Computed values

crystal; case; functional; remark; binding energy E_b of the oxygen 1s level with respect to the vacuum level of the surface without adsorbates (calibrated to one measured line) [eV]; ΔE_B(O 1s) relative to the substrate line [eV]
α-cristobalite SiO2(101) with 4.9 single silanols per nm²; "surface O atom (bonded to H and Si, and to Ga of the adsorbate; donating an H bond to O; 0.1 Å below the adsorbate-free surface's top heavy atom) beside the adsorbed product of the step O-GaEt2* + NH3 → O-GaEt(NH2)* + C2H6 (earlier: GaEt3 binds at O-H and loses Et as C2H6), coverage 0.61 per nm²"; PBEsol ΔSCF on r2SCAN+rVV10 geometries; "its lab check passed, but had no case like this; the product may have lower forms"; 539.20; 1.26
bare (-111) surface of monoclinic ZrO2; "surface O atom (bonded to 3 Zr, and to Cl of the adsorbate; 0.5 Å below the adsorbate-free surface's top heavy atom) beside intact adsorbed ClF3, coverage 0.75 per nm²"; HSE06 ΔSCF on r2SCAN+rVV10 geometries; "its lab check passed, but had no case like this; at best metastable, as a reacted form is lower"; 536.00; 0.82